Computed values

tetragonal FeCu2Pt in P4/mmm
functional: DFT (r2SCAN)
remark: doubtful: the cell and its end members may not have kept one structure
Fe3Pt–Cu3Pt mixing energy (Pm-3m endmembers as reference): 55.07 meV per atom